Calculated properties

With HSE06-D3(BJ)//r2SCAN+rVV10, we obtain for the etch reaction LaCl3(s) + HI(g) → LaCl2I(g) + HCl(g) of LaCl3(s) (P63/m) (remark: only r2SCAN+rVV10 has a lab check's verdict) a ΔE_rxn per atom removed (overall reaction) of 3.64 eV.

With HSE06-D3(BJ)//r2SCAN+rVV10, we obtain for the reaction Hf* + 4 F* + 4 Sn(acac)2(g) → Hf vacancy + Hf(acac)4(g) + 4 SnF(acac)(g) at a top Hf atom (originally bonded to 5 F and 1 O) on non-crystalline HfO2 with 6.7 F atoms per square nanometre (1.19 nm² slab cell) (remark: r2SCAN+rVV10 missed its lab check on which materials etch; one patch of a glass that a learned potential made; the surface is metastable, as it has a lower form) a ΔE_rxn per atom removed (overall reaction) of 3.12 eV.